{"formula": "orthorhombic Rb(H₂SeO₃)(HSeO₃)", "sg": "P2₁2₁2₁", "case": "at the r2SCAN geometry", "xc": "HSE06", "calculated band gap [eV]": 5.6, "lab value": "optical gap 4.84 eV (single crystal, 293 K, optical absorption edge)"}
{"formula": "tetragonal FeSb₂O₄", "sg": "P4₂/mbc", "xc": "optB88-vdW", "calculated band gap [eV]": 0.1}